crystal  case  theory  remark  ¹³⁹La Fermi contact hyperfine coupling [MHz]  anisotropic ¹³⁹La hyperfine coupling constant b (A∥ = a + 2b) [MHz]
A-type La2O3  Si_La–O_i, charge +2, spin 1/2, about Cs symmetry, nucleus: La with 7 O at 2.31 to 2.73 Å, 3.3 Å from the atom with the most spin, mean of 2 alike  DD-PBE0 on HSE06 geometries  the isotropic part lacks core polarization  0.22  3.47